an adlayer of NH on Ru/Si-terminated CsCl-type RuSi(110) (0.97 nm² cell) was studied in RPBE//rev-vdW-DF2 (remark: not checked against measurements; lies above a mixture of thinner and denser layers in rev-vdW-DF2), where its average formation energy per adsorbate at a coverage of 6.2 nm⁻², relative to gas-phase NH3 and H2 equals 0.53 eV and its average formation energy per adsorbate at a coverage of 8.2 nm⁻², relative to gas-phase NH3 and H2 equals 0.55 eV.

Within RPBE//rev-vdW-DF2, an adlayer of Al(CH3) on Co(0001) (0.85 nm² cell) (remark: not checked against measurements; at best metastable in rev-vdW-DF2; a forced packing, past saturation) is found to have a mean reaction energy per adsorbate for forming the adlayer from Al(s), CH4(g) and H2(g), at 11.8 nm⁻² of 0.86 eV.

Within rev-vdW-DF2, an adlayer of iPr-amd on Cu(111) (1.41 nm² cell, iPr-amd: N,N'-diisopropylacetamidinate) (remark: not checked against measurements; the surface itself rearranges; at best metastable in rev-vdW-DF2; a forced packing, past saturation) is found to have a ΔE_f per adsorbate at θ = 2.8 nm⁻² (ref. CH4(g), NH3(g), H2(g)) of 8.41 eV.

Within rev-vdW-DF2, an adlayer of atomic C on Al-terminated Al3Ta(110) (1.4 nm² cell) (remark: not checked against measurements; the surface itself rearranges) is found to have an average formation energy per adsorbate at a coverage of 9.3 nm⁻², relative to gas-phase CH4 and H2 of 2.03 eV and an average formation energy per adsorbate at a coverage of 10.0 nm⁻², relative to gas-phase CH4 and H2 of 2.02 eV.

Within r2SCAN+rVV10//rev-vdW-DF2, atomic aluminum adsorbed as a layer on W(110) (slab cell with a surface area of 1.14 nm²) (remark: not checked against measurements; lies above a mixture of thinner and denser layers in rev-vdW-DF2) is found to have an average formation energy per adsorbate with respect to solid Al, 3.5 adsorbates/nm² of -0.95 eV, an average formation energy per adsorbate with respect to solid Al, 5.3 adsorbates/nm² of -0.98 eV and an average formation energy per adsorbate with respect to solid Al, 7.0 adsorbates/nm² of -1.00 eV.

Within rev-vdW-DF2, OH/Al3Ti(110) adlayer system with Al termination (slab cell with a surface area of 1.4 nm²) (remark: not checked against measurements) is found to have an average formation energy per adsorbate at a coverage of 0.7 nm⁻², relative to gas-phase H2O and H2 of -1.28 eV.

Within rev-vdW-DF2, an adlayer of CH2CHCH2 on Mo(110) (1.12 nm² cell) is found to have an average formation energy per adsorbate at a coverage of 0.9 nm⁻², relative to gas-phase CH4 and H2 of 1.11 eV, an average formation energy per adsorbate at a coverage of 1.8 nm⁻², relative to gas-phase CH4 and H2 of 1.11 eV, an average formation energy per adsorbate at a coverage of 2.7 nm⁻², relative to gas-phase CH4 and H2 of 1.14 eV, an average formation energy per adsorbate at a coverage of 3.6 nm⁻², relative to gas-phase CH4 and H2 of 1.30 eV, an average formation energy per adsorbate at a coverage of 4.5 nm⁻², relative to gas-phase CH4 and H2 of 1.68 eV and an average formation energy per adsorbate at a coverage of 5.3 nm⁻², relative to gas-phase CH4 and H2 of 2.13 eV.

Within optB88-vdW//rev-vdW-DF2, CH-covered Co/Si-terminated CoSi2(110) (slab cell with a surface area of 1.21 nm²) (remark: not checked against measurements; the surface itself rearranges; lies above a mixture of thinner and denser layers in rev-vdW-DF2) is found to have an average formation energy per adsorbate at a coverage of 7.4 nm⁻², relative to gas-phase CH4 and H2 of 1.35 eV.